DFT results

formula  case  method  remark  total energy difference with respect to the polar Pca2_1 polymorph [meV per formula unit]
yttrium-doped HfO2, monoclinic P21/c polymorph, 6.25% cation-site substitution, 1.56% of O sites vacant as compensation  stress-free, one quasi-random Hf30Y2O63 cell  HSE06 on r2SCAN+rVV10 geometries  not checked against measurements  -58.9
antipolar orthorhombic (Pbca) HfO2 with Al on 3.12% of the cation sites, Sc on 3.12% of the cation sites and compensating vacancies on 1.56% of the O sites  stress-free, one quasi-random Hf30AlScO63 cell  HSE06 on r2SCAN+rVV10 geometries  not checked against measurements  -7.6
Ba-doped tetragonal (P42/nmc) HfO2 with Ba on 6.25% of cation sites and compensating vacancies on 3.12% of O sites  stress-free, one quasi-random Hf30Ba2O62 cell  PBEsol  the same calculation in r2SCAN+rVV10 missed its lab check; the tetragonal cell is distorted, and is tetragonal only on average  -2.8
indium and tantalum co-doped tetragonal-phase ZrO2 (P42/nmc), at 6.25% and 6.25% of cation sites, respectively  stress-free, one quasi-random Zr28In2Ta2O64 cell  r2SCAN  the same calculation in r2SCAN+rVV10 missed its lab check  33.5